When rock-salt caesium fluoride is calculated with LDA, the calculated E_gap is 5.06 eV. Experiment gives CsF (Fm-3m) a band gap of 9.9 eV (rocksalt).